crystal, symmetry, system, functional, remark, result
gas-phase reaction WCl2(OH)4 → WCl2(OH)3 + OH, -, -, r²SCAN-D4//PBE0-D3(BJ), not checked against measurements, bond strength as the dissociation enthalpy at T = 298 K 325.9 kJ mol⁻¹
amorphous SiOCN with 11 at.% H (Si40O40N18C10H14 model), -, "one Kr atom, at one cell's bottleneck, in a ring of 8 Si, 1 C, 2 N and 5 O atoms, centred 2.12 Å from the nearest atom of the undisturbed glass, closest contact Kr to H 2.40 Å", transition-state theory on r²SCAN+rVV10, not checked against measurements; the glass is a bond-switching model; uncertain by an order of magnitude or more; a real film may be far more permeable, common logarithm of that cell's permeation coefficient in mol/(m s Pa) for a dilute gas at 200 °C -23.4; common logarithm of that cell's permeation coefficient in mol/(m s Pa) for a dilute gas at 400 °C -20.7
Al2Cu, "I4/mcm, No. 140", "fluorine trapped by the aluminum vacancy, F next to 2 Al", r2SCAN, -, smallest ħω of the three localized F modes in a rigid host lattice 24 meV; second-lowest of the three local vibrational mode energies of F (host atoms fixed) 29 meV; ħω_max of the three F modes (fixed host) 55 meV
F-terminated Si(111) with one F per top-layer Si atom, -, "etch step (*Si)3Si• + HF(g) → (*Si)3SiF + H(g) (the dangling bond taking F from HF), 1.15 nm² cell", r²SCAN+rVV10, -, "zero-point energy correction to the reaction energy, from separated reactants to separated products -0.18 eV"
Si2N2O layer on Si(001), -, "Si dangling bond (backed by three Si, a centre of the Pb family) near the interface, 0.8 Å into the Si from interface 1, total charge 0, reaction: Si• + HF → Si-F + H", HSE06, "one path at one site in one model; the released atom ends up bonded, not free; an end point may not be fully relaxed; not checked against measurements", "TS energy referenced to the separated reactants, neutral dangling bond and gas-phase HF 1.27 eV; EFS relative to neutral DB + HF(g) -0.57 eV; total-energy change from separated reactants to separated products 0.61 eV"
beta-Ga2O3, C2/m, "Si on Ga's site next to interstitial O, charge +1, on the Ga site with 4 O at 1.84 to 1.87 Å and the O site with 3 Ga at 1.84 to 1.94 Å, atom: O with 1 O at 1.44 Å and 1 Si at 1.65 Å, part of the defect", r²SCAN ΔSCF, such values missed their lab check, "O 1s XPS chemical shift vs. the mean of all oxygen sites in the defect-free crystal 2.51 eV; O 1s BE shift due to initial-state effects, relative to the pristine bulk value averaged over O sites 2.03 eV; final-state term of the O 1s CLS (referenced to the mean of all O sites in the defect-free bulk) 0.48 eV"
free-standing (101) slab of monoclinic (P21/c) ZrO2 with 8 cation layers, -, bare, r²SCAN+rVV10, not checked against measurements, "effective coordination number in cation layer 1 from the surface, averaged over both faces 4.8; effective coordination number in cation layer 2 from the surface, averaged over both faces 5.9; effective coordination number in cation layer 3 from the surface, averaged over both faces 6.7; effective coordination number in cation layer 4 from the surface, averaged over both faces 6.6"
D022 Al3Ti(112) with one adsorbed N atom per cell, -, 110 Å² surface cell, LAK + Boltzmann transport, the same calculation in r2SCAN missed its lab check on pure metals, "degree of diffuse electron scattering, 1 - p (0 when purely specular) 0.850; resistivity size-effect coefficient per surface, Δρ × t, thick-film limit, average over current directions 21.46 μΩ cm nm; thickness-normalized surface resistivity contribution, Δρ·t per surface, thick film, [11-1] current direction 25.04 μΩ cm nm; thickness-normalized surface resistivity contribution, Δρ·t per surface, thick film, [1-10] current direction 17.87 μΩ cm nm; σd (diffuse scattering, per defect) 17.5 Å²; Δ(ρd) at 1 defect/nm², relative to the clean surface 4.43 μΩ cm nm"
BN, "F-43m, No. 216", "missing nitrogen atom, charge +2, spin 1/2, about Td symmetry, nucleus: N with 4 B at 1.49 to 1.61 Å, 1.49 Å from the atom with the most spin, mean of 12 alike", r²SCAN on HSE06 geometries, in a test radical the isotropic part was over 25% off the all-electron value, isotropic part of the nitrogen-14 hyperfine tensor 0.47 MHz; nitrogen-14 anisotropic hyperfine parameter (A∥ − a)/2 1.05 MHz
amorphous SiO2 with 4.1 OH per nm², -, "bis(ethylcyclopentadienyl)ruthenium adsorbed on a full inhibitor layer of bis(dimethylamino)dimethylsilane (bound by SiMe2(NMe2)2 + H* → SiC4H12N* + C2H7N; 2.1 per nm²), less one molecule per cell,, 1.45 nm² cell", ωB97M-V//r²SCAN+rVV10, not checked against measurements; one patch of a glass that a learned potential made; the reference layer relaxed to a lower form; the slab has a lower form, E_ads of the molecule (negative = bound) -1.12 eV
"amorphous Si2N2O slab bearing NH2 (1.7 nm⁻²), OH (3.4 nm⁻²) and NH (3.4 nm⁻²)", -, "bis(ethylcyclopentadienyl)ruthenium adsorbed, 1.18 nm² cell", r²SCAN+rVV10, one patch of a glass that a learned potential made; the slab has a lower form, "change in the cell's dipole moment on adsorption (positive if its positive end points outward) 0.26 e Å; adsorption-energy ZPE correction 0.03 eV; entropy change on adsorption (harmonic approximation, 250 °C, 1 bar) -182 J/(mol K)"
interstitial F in amorphous In-Ga-O with an In/Ga atomic ratio of 3/1, -, "at a site where it rests at charge -1 as a fluoride ion, with F bonded to Ga at 1.86 Å, In at 2.55 Å, Fermi level at the conduction band minimum, against ½F2", HSE06 (relaxed in HSE06), a learned potential made the glass; not checked against measurements; one site in one model, "defect formation energy, q = -1 -2.80 eV"